First-principles data

PET-MAD-S 1.6 (machine-learned potential) gives TiPtSi2 (titanium platinum silicide) (space group Pmn21) (remark: without LO-TO splitting) a highest-frequency Γ mode without LO–TO splitting of 391 cm-1.